Ba3ZrO5 (space group C2/m) by r2SCAN => net moment 0.00 μB per atom